bare β-Ga2O3(010), surface Ga atom (bonded to 3 O, and to Cl of the adsorbate; 0.1 Å below the adsorbate-free surface's top heavy atom; Ga-O 1.76 to 1.87 Å, Ga-adsorbate Cl 2.41 Å; one of 2 alike) beside reacted SiHCl3 (split into Cl2HSi (on Ga and O) and Cl (on Ga)), coverage 0.73 per nm² / r2SCAN ΔSCF on r2SCAN+rVV10 geometries (remark: its lab check passed, but had no case like this; the surface is metastable, as it has a lower form; other products may be lower) / Ga 2p3/2 relative binding energy (substrate line set to zero) 0.18 eV / initial-state part of BE(Ga 2p3/2) − BE(substrate Ga 2p3/2) 0.24 eV / final-state component of the Ga 2p3/2 CLS (referenced to the substrate line) -0.06 eV